Simulation summary

When O3 Sb1 Sc1 (space group R3m) is calculated with SOGGA11, the Voigt–Reuss–Hill shear modulus is 14.31 GPa, the E_VRH is 39.44 GPa, the highest Γ-point phonon frequency of the simulation cell is 691.2 cm^-1, the Voigt-Reuss-Hill Poisson ratio ν_VRH is 0.378, the polycrystalline longitudinal sound velocity is 4.046 km/s and the polycrystalline transverse sound velocity is 1.794 km/s.
We ran r²SCAN on AuBiOTe (space group Cmme) (at 4.5 GPa) (remark: without LO-TO splitting) and found that its top zone-centre optical mode is 391 cm^-1.
When Ga2 Pd1 Pt1 Ti2 (space group P6̄m2) (under 12 GPa pressure) is calculated with HSEsol, the calculated VBM–CBM gap is 0.00 eV.
When trigonal BaSi2 (space group P-3m1) (at 2 GPa) is calculated with OFR2 (remark: doubtful), the mean magnitude of the group velocity on the Fermi surface is 5.492 10⁵ m/s.
We ran HSE on Fe3 Ni2 Pt1 (space group Cmmm) and found that its formation enthalpy is -0.33 eV atom⁻¹.
When Al2 Ba1 Se2 Te2 (space group Cccm) (+2% axial strain in the [100] direction) is calculated with r2SCAN+D4+SOC, the cell volume per atom is 32.7 A^3/atom.
We ran HSE on Cr1 Cu1 O2 (space group Cmcm) and found that its net magnetization is 0.00 μB per atom.
When RbKAgNbO4 (space group I-4) is calculated with GGA-PBEsol, the direction-averaged optical dielectric constant is 3.313, the orientationally averaged refractive index in the long-wavelength limit is 1.820 and the extraordinary minus ordinary refractive index is 0.060.